{"compound": "Sc7AlN8", "space_group": "Cmmm", "method": "DFT (LDA)", "ΔHf [eV per atom]": -2.2}